DFT results

HISS predicts that Ca₃PtZn₈ (R-3m) has a near-Fermi-level density of states (DOS, window half-width ≈ 0.4 eV) of 0.333 states/eV per atom.
DFT-r2SCAN gives a (001) slab of Mo₂Pd₃ (film thickness ~10 Å, {100}-oriented with respect to the parent cubic axes, Ag in place of the outermost Pd) a vacuum work function of 4.1 eV.
DFT-HSE06 gives a neutral missing Ge atom (3-fold site) in SnGe₆S₃Te₄ (Cm) (28-site supercell) a calculated maximum bandgap in the neighbourhood of the Fermi energy of 0.484 eV and a calculated occupied-unoccupied gap of 0.000 eV.
PET-MAD-S 1.6 (machine-learned potential) gives the (001) surface of Pt₈PdAl₂ (C2/m) (11.9 Å thick) a surface energy σ of 2.0 J m⁻².